First-principles data

Formula; Symmetry; Functional; Remark; Energy of mixing from Fe6CoPt and Fe6NiPt in the P4/mmm structure [meV/atom]
CoFe12NiPt2; I4/mmm; SCAN; doubtful: it includes the strain energy of another functional's geometry; 0.122